Calculated properties

compound & system & method & remark & thermodynamically stable charge state at EF = E_VBM of monoclinic ZrO2 [e] & stable charge state for a Fermi level at the conduction band bottom of monoclinic ZrO2 [e] \\
\hline
O vacancy near the interface of monoclinic ZrO2 with its (001) face on amorphous SiO2 & site in the amorphous SiO2 film, 4.9 Å off interface 1, CN = 2 (Si) & r²SCAN & one site in one model; shallow levels aren't counted & 2 & 0.00 \\